Simulation summary

We ran r2SCAN on HSE06 geometries on C on O's site next to Mg on Hf's site in monoclinic HfO2 in P21/c (charge -1, spin 1/2, on the O site with 3 Hf at a mean 2.08 Å, about C1 symmetry, nucleus: Hf with 7 O at 2.03 to 2.23 Å, 3.08 Å from the atom with the most spin) (remark: this charge is never the stable one; the isotropic part lacks core polarization) and found that its isotropic ¹⁷⁷Hf hyperfine coupling a is 32.9 MHz and its axial ¹⁷⁷Hf hyperfine coupling b (A∥ = a + 2b) is 1.71 MHz.